Calculated properties

1. intermetallic TaWCo6 (P-6m2, #187), uniaxial [0001] strain of -3%: GGA-PBEsol density of states within about 0.2 eV of the Fermi energy 0.925 states/eV per atom, σ (uniaxial, tension positive) -14.85 GPa
2. potassium scandium silver oxide (KScAg4O4) (I-4m2, #119): SevenNet-l3i5 (machine-learned potential) (remark: without LO-TO splitting) highest phonon wavenumber at q = 0 (without LO–TO splitting) 590 cm^-1